Calculated properties

CoRuCu10 [Cm] / r2SCAN meta-GGA / net magnetization: 0.2 Bohr magnetons per atom
Ni8 Sb1 [#139], (001) facet, 3.6 Å film / r2SCAN+rVV10 / net magnetization: 0.5 Bohr magnetons per atom
Cu1 Ge1 Mn2 O6 [#146] / DFT (PBEsol) / net magnetization: 0.7 Bohr magnetons per atom
Cu3 O4 Sn1 [#107] / rev-vdW-DF2 / net magnetization: 0.1 Bohr magnetons per atom
ZrNbMn4 [P-3m1], (10-10) surface, 8.3 Å film / r2SCAN+rVV10 / net magnetization: 1.9 Bohr magnetons per atom
Co1 Fe4 Ni2 Pd1 [#107], (100) facet, 7.2 Å film / r2SCAN meta-GGA / net magnetization: 2.0 Bohr magnetons per atom
Ba2 Co1 O8 Sr2 Ti1 [#38] / SOGGA / net magnetization: 0.1 Bohr magnetons per atom
Br6 Cu1 Ru1 [#12], 2D sheet, 2 layers / mBEEF / net magnetization: 0.4 Bohr magnetons per atom